Computed values

## Pt2TiSe6 (space group P-3m1, no. 164), neutral Ti monovacancy, 36 atoms per supercell, pure elements as reference
rev-vdW-DF2 results
remark: doubtful: it includes the strain energy of another functional's geometry
defect formation energy: 4.61 eV

## ScBS2O (space group Cc, no. 9)
PBE results
crystal density: 2.998 g/cc
mean nearest-neighbour distance: 1.709 Å
cell length a: 9.136 Å
b: 5.153 Å
lattice parameter c: 6.572 Å
angle between the a and c axes of the conventional cell: 103.3 °

## ZrCdCSe (space group P3m1, no. 156), Ta on the Zr site, site fraction 1/9
HSE06 results
theoretical largest eigenvalue gap in the neighborhood of the Fermi level: 1.037 eV
theoretical HOMO-LUMO energy gap ΔEHL: 0.000 eV
net μ_spin per cell: 1 Bohr magnetons
largest atomic spin magnetic moment: 0.150 Bohr magnetons

## AlNiCu (space group I4mm, no. 107)
PBEsol results
D(E) averaged from about 0.2 eV below to about 0.2 eV above EF: 0.459 states/eV per atom